NbVW [Imma], neutral tungsten vacancy, 36-atom cell, from the pure elements by SevenNet-l3i5 (machine-learned potential) → formation energy 2.54 eV
TaFe4Au [F-43m], neutral Au vacancy, 24-atom cell, from the pure elements by DFT-r2SCAN → formation energy 2.98 eV